{"compound": "surface step Rh(C2H5)Cl2* + H* → RhCl2* + C2H6* on the (111) face of rhodium", "method": "harmonic transition-state theory on r2SCAN+rVV10//rev-vdW-DF2", "remark": "the same calculation in rev-vdW-DF2 missed its lab check on barriers; the slab's lower magnetic state isn't used", "log10 of the forward rate constant in s⁻¹ (200 °C, per site at unit coverages)": 3.9, "log10 of the forward rate constant in s⁻¹ (300 °C, per site at unit coverages)": 5.6, "log10 of the forward rate constant in s⁻¹ (400 °C, per site at unit coverages)": 6.8, "log10 of the backward rate constant in s⁻¹ (300 °C, per site at unit coverages)": 5.5}
{"compound": "reaction Ru(EtCp)(dmpd)* + O* → Ru(EtCp)* + CH3C(CH2)CHC(CH2)(CH3)O* on Ru(10-15)", "system": "dmpd: 2,4-dimethylpentadienyl", "method": "harmonic transition-state theory on RPBE//rev-vdW-DF2", "remark": "the saddle is only one stage's, and another may be higher; a lower path, on which other bonds change too, may exist; the barrier may be far too high, as the path may not begin at the reactant's lowest pose; DFT didn't follow the whole path", "log10 of the forward rate constant in s⁻¹ (200 °C, per site at unit coverages)": -29.0, "log10 of the forward rate constant in s⁻¹ (300 °C, per site at unit coverages)": -21.8, "log10 of the forward rate constant in s⁻¹ (400 °C, per site at unit coverages)": -16.7, "log10 of the backward rate constant in s⁻¹ (300 °C, per site at unit coverages)": -21.7}
{"compound": "surface step CH3N(CH)CH2* + O* → CH3N(CH)CH* + OH* on the (110) face of molybdenum", "method": "harmonic transition-state theory on rev-vdW-DF2", "remark": "this method missed its lab check on barriers", "log10 of the forward rate constant in s⁻¹ (200 °C, per site at unit coverages)": -0.9, "log10 of the forward rate constant in s⁻¹ (300 °C, per site at unit coverages)": 1.5, "log10 of the forward rate constant in s⁻¹ (400 °C, per site at unit coverages)": 3.2, "log10 of the backward rate constant in s⁻¹ (300 °C, per site at unit coverages)": 8.0}
{"compound": "COOH* → COH* + O* on Ir(111)", "method": "harmonic transition-state theory on rev-vdW-DF2", "remark": "this method missed its lab check on barriers", "log10 of the forward rate constant in s⁻¹ (200 °C)": -5.2, "log10 of the forward rate constant in s⁻¹ (300 °C)": -2.0, "log10 of the forward rate constant in s⁻¹ (400 °C)": 0.3, "log10 of the backward rate constant in s⁻¹ (300 °C, per site at unit coverages)": -1.1}